First-principles data

Task: estimate the r2SCAN+rVV10 result for Y<sub>3</sub>AsTe<sub>3</sub> in P2<sub>1</sub>/m.
Answer: G 28 GPa and modulus of elasticity 70 GPa

Task: estimate the DFT-r2SCAN result for 14H-silicon carbide.
Answer: G 203 GPa and modulus of elasticity 469 GPa
As measured, SiC (6H, P63mc) has a Young's modulus of 447 GPa (aggregate average). As measured, SiC (phase not stated) has a shear modulus of 192 GPa.

Task: estimate the HSE06 with spin-orbit coupling result for Tl<sub>2</sub>TiS<sub>3</sub> in C2/c.
Answer: difference between the direct and fundamental band gaps (HSE06+SOC) 0.45 eV and HSE06 band gap reduction due to spin-orbit coupling 0.14 eV

Q: What does the study of adsorption in HSE06+D4 (starting from r2SCAN+rVV10's structures) give for the (100) surface of GeTe<sub>2</sub> (germanium ditelluride) in I-42d?
A: The ΔE<sub>ads</sub> of S (HSE06-D4) is 0.00 eV.

Q: What does DFT-r2SCAN give for the (111) Mg<sub>15</sub>ZrSi<sub>16</sub>O<sub>48</sub> surface in Cmm2?
A: The surface energy γ is 0.8 J/m².

Task: estimate the r2SCANh result for Ag<sub>2</sub>CuPSe<sub>4</sub> in I-4.
Answer: atomic volume 23 A^3/atom

Q: What does r2SCAN+rVV10 give for Ag<sub>2</sub>CdGaSe<sub>4</sub> in Pmn2<sub>1</sub>?
A: The ΔH<sub>f</sub> is -0.4 eV atom⁻¹.

Q: What does the study of a defect (r2SCAN+rVV10, against HSE06's band edges) give for germanium on the antimony site in Zn<sub>2</sub>Sn<sub>2</sub>Sb<sub>3</sub>As in C2?
A: The E<sub>form</sub> (mid-gap Fermi level, growth conditions favoring the defect) is 0.32 eV and the defect formation energy at mid-gap on the lowest-energy site under the most favorable growth conditions is 0.32 eV.